DFT results

amorphous SiO₂ with 4.1 OH/nm², reaction O-H* + MoOCl4 → O-MoOCl3* + HCl at a full inhibitor layer of trimethoxy(propyl)silane (bound by Si(nPr)(OMe)3 + H* → SiC5H13O2* + CH4O; 2.8 per nm²), 1.45 nm² cell, gas at 10 Pa; transition-state theory on HSE06-D3(BJ)//r2SCAN+rVV10 (remark: not checked against measurements; one patch of a glass that a learned potential made; the slab has a lower form; with estimated vibrations); log10 of the net rate per site in s⁻¹ at 250 °C, for this reaction in the absence of competing ones -25.3; log10 of the net rate per site in s⁻¹ at 400 °C, for this reaction in the absence of competing ones -19.9; log10 of the net rate per site in s⁻¹ at 550 °C, for this reaction in the absence of competing ones -16.4
W(110) (clean surface), reaction HfCp(NMe2)3 → C11H22HfN3* + H* (by C-H scission; HfCp(NMe2)3 = (cyclopentadienyl)tris(dimethylamido)hafnium) at a full inhibitor layer of butanal (bound by butanal → C4H7O* + ½ H2; 4.0 per nm²), less one molecule per cell,, 1.48 nm² cell, gas at 10 Pa; transition-state theory on r2SCAN+rVV10 (remark: not checked against measurements; other bonds change too; with estimated vibrations); log10 of the net rate per site in s⁻¹ at 150 °C, for this reaction in the absence of competing ones 0.4; log10 of the net rate per site in s⁻¹ at 250 °C, for this reaction in the absence of competing ones -1.0; log10 of the net rate per site in s⁻¹ at 350 °C, for this reaction in the absence of competing ones -2.0
β-Si₃N₄(0001) with 6.0 × 10¹⁴ cm⁻² OH and 6.0 × 10¹⁴ cm⁻² NH, reaction O-[C3H9Si]* + MoO2Cl2 → O-MoOCl2(O[C3H9Si])* at a full inhibitor layer of (dimethylamino)trimethylsilane (bound by SiMe3(NMe2) + H* → SiC3H9* + C2H7N; 2.0 per nm²), less one molecule per cell,, 1.50 nm² cell, gas at 10 Pa; transition-state theory on rev-vdW-DF2//r2SCAN+rVV10 (remark: not checked against measurements; an unconfirmed saddle; the slab has a lower form; with estimated vibrations); log10 of the net rate per site in s⁻¹ at 250 °C, for this reaction in the absence of competing ones -19.1; log10 of the net rate per site in s⁻¹ at 400 °C, for this reaction in the absence of competing ones -14.8; log10 of the net rate per site in s⁻¹ at 550 °C, for this reaction in the absence of competing ones -12.1
Ru(0001) (clean surface), reaction [C4H7O]* + Ru(chd)(CO)3 → [C4H7O]Ru(chd)(CO)2* + CO (Ru(chd)(CO)3 = tricarbonyl(1,3-cyclohexadiene)ruthenium) at a full inhibitor layer of butanal (bound by butanal → C4H7O* + ½ H2; 3.8 per nm²), less one molecule per cell,, 1.57 nm² cell, gas at 10 Pa; transition-state theory on r2SCAN+rVV10 (remark: not checked against measurements; a spectator ligand has slipped on or left its metal; from a constrained structure, not a true saddle; the top may be a constrained point on the way into the layer; with estimated vibrations); log10 of the net rate per site in s⁻¹ at 150 °C, for this reaction in the absence of competing ones -2.5; log10 of the net rate per site in s⁻¹ at 250 °C, for this reaction in the absence of competing ones -2.5; log10 of the net rate per site in s⁻¹ at 350 °C, for this reaction in the absence of competing ones -2.4